- (101) surface of α-cristobalite SiO2 with 4.9 Q³ silanols/nm², band of the O-H stretch of OH bonded to Hf and Si (one mode per cell) at the reacting site after the step Hf-O-H* + ZnEt2 → Hf-O-ZnEt* + C2H6 (earlier: HfCl4 binds at O-H and loses Cl as HCl, then H2O replaces the grafted group's Cl with OH, releasing HCl (three times)), 1.6 nm² per periodic cell: DFT-PBEsol (remark: such values missed their lab check in r2SCAN+rVV10; another conformer than in r2SCAN+rVV10; the product may have lower forms) harmonic frequency 3496 1/cm
- (10-10) surface of β-Si3N4 bearing 4.5 NH2 and 4.5 NH per square nanometer, band of the antisymmetric N-H stretch of NH2 bonded to Si (2 modes per cell) at the reacting site after the step N-H* + HfCl4 → N-HfCl3* + HCl, 1.3 nm² per periodic cell: rev-vdW-DF2 (remark: such values missed their lab check in r2SCAN+rVV10; the product may have lower forms) harmonic vibrational frequency (intensity-weighted average) 3503 1/cm
- wurtzite GaN (P63mc), Fe on Ga's site next to interstitial N, charge 0, Cs symmetry, local vibrational mode: the 4th highest of 4, mostly of atoms other than the defect's N, in a phonon gap: DFT-r2SCAN (remark: its lab check passed, but had no case like this) harmonic vibrational frequency 387 1/cm, harmonic wavenumber after ¹⁴N → ¹⁵N isotopic substitution at the defect N atom 385 1/cm, harmonic frequency with ¹⁵N substituted for ¹⁴N at an N site 1.32 Å from the defect N atom 378 1/cm
- hydroxylated α-Al2O3(0001), with 15.3 bridging OH per nm², band of the twist of CH2 bonded to C and Si (mixed with the rock of CH3 bonded to C; one mode per cell) at the reacting site after the step O-H* + Si(nPr)Cl3 → O-Si(nPr)Cl2* + HCl, 1.4 nm² cell: DFT-PBEsol (remark: such values missed their lab check in r2SCAN+rVV10; the product may have lower forms) harmonic frequency 983 1/cm